DFT results

| crystal | symmetry | experiment | method | modulus of elasticity in shear [GPa] | E-modulus [GPa] |
|---|---|---|---|---|---|
| Cu4Mg2V6O21 | P1 | - | r2SCAN+U | 32 | 84 |
| nickel(II) orthosilicate olivine | - | shear modulus = 80.7 GPa (olivine, single crystal, 298 K, Hill average of single-crystal constants, Brillouin scattering) | r2SCAN+U | 81 | 208 |
| TbFe2B2 | I4/mmm | - | DFT (r2SCAN) | 68 | 175 |
| SrPd2P2 | I4/mmm | - | DFT (r2SCAN) | 54 | 139 |
| Y2BC2 | I4/mmm | - | DFT (PBEsol) | 39 | 106 |
| NiMnO2F2 | P2/c | - | r2SCAN+U | 77 | 197 |
| double perovskite barium indium tantalate | - | - | DFT (r2SCAN) | 89 | 226 |
| PrCuZn | Pnma | - | DFT (r2SCAN) | 17 | 46 |
| Hg2GeSiAs4 | I-4 | - | DFT (r2SCAN) | 33 | 84 |
| LaMnFeSi2 | I-4m2 | - | DFT (r2SCAN) | 72 | 172 |
| ThHfN2 | I41/amd | - | DFT (r2SCAN) | 96 | 252 |
| Li2Ni12Si7 | P-6 | - | DFT (r2SCAN) | 47 | 128 |
| In6Se3S2 | R-3m | - | r2SCAN+rVV10 | 18 | 48 |
| Cs2NaSbBr6 | Fm-3m | - | r2SCAN+rVV10 | 11 | 28 |
| ScTaGe | P4/nmm | - | DFT (r2SCAN) | 53 | 139 |
| Rb2U3O8(TeO3)2 | P-1 | - | r2SCAN+rVV10 | 20 | 52 |
| dihafnium selenide | Pnnm | - | r2SCAN+rVV10 | 73 | 186 |
| Ca2GaGeN | P21/m | - | r2SCAN+rVV10 | 44 | 108 |
| HfZrRu2 | Fm-3m | - | DFT (r2SCAN) | 99 | 256 |
| brownmillerite Ca2MnGaO5 | Pnma | - | DFT (r2SCAN) | 60 | 157 |
| YPd3Se4 | Pm-3n | - | DFT (r2SCAN) | 21 | 58 |
| Ba3Fe2WO9 | P63mc | - | r2SCAN+U | 62 | 161 |
| AgCd2AlTe4 | I-4 | - | DFT (r2SCAN) | 15 | 42 |
| Ta2PdAl3 | P63/mmc | - | DFT (PBEsol) | 112 | 278 |